Simulation summary

Calculations on the SrLa2Sn2(100) surface in #127 (4.5 Å film) with r²SCAN yield a work function Φ of 2.53 eV.

With HSE06, we obtain for the Ba2La4Sb3O2(101) surface in #139 (4.8 Å film) a D(E) averaged from about 0.2 eV below to about 0.2 eV above E_F of 0.888 states/eV per atom.

With r2SCAN+rVV10, we obtain for the MgCd2ZnO4(010) surface in #12 (7.9 Å film) an ionization energy of 4.83 eV.

With r2SCAN+SOC, we obtain for a neutral Y antisite on the Ga site in Y2Ir3Ga in #166 (48-atom cell, from the pure elements) an E_form of 1.71 eV.

With PET-MAD-S 1.6 (machine-learned potential), we obtain for Be2SnSiSb3As in #1 an average volume per atom of 24.7 A^3/atom.

Calculations on a neutral Sb-on-Y antisite in YNi4Sb2 in P42/mnm (28-atom cell, from the pure elements) with r2SCAN+SOC (remark: doubtful: it includes the strain energy of another functional's geometry) yield an E_form of 4.49 eV.

With HSE06, we obtain for the HfAs(001) surface in #63 (17.5 Å film) a D(E) averaged from about 0.2 eV below to about 0.2 eV above E_F of 0.232 states/eV per atom.

Calculations on the neutral Pt vacancy in MgPtAl in #62 (24-atom cell) with HSE06 yield a D(E) averaged from about 0.4 eV below to about 0.4 eV above E_F of 0.296 states/eV per atom.